First-principles data

Q: What does r2SCAN ΔSCF give for Al at the Zn position in zinc-blende ZnS (space group F-43m) (charge +1, atom: S with 1 Al at 2.27 Å and 3 Zn at 2.40 Å, 2.3 Å from the defect) (remark: such values missed their lab check, which had only other elements)?
A: The S 2p core-level shift relative to the perfect crystal is 0.77 eV, the initial-state term of ΔE_B(S 2p) (defective minus perfect crystal) is 0.71 eV and the final-state relaxation contribution to the S 2p BE shift from the perfect-lattice value is 0.06 eV.

Task: estimate the HSE06 ΔSCF on r2SCAN geometries result for P at the N position paired with S at the N position in hexagonal GaN (charge +1, atom: S with 4 Ga at 2.23 to 2.27 Å, part of the defect) (remark: such values missed their lab check, which had only other elements).
Answer: S 2p BE shift referenced to the sulfur-on-nitrogen defect with charge +1 -0.04 eV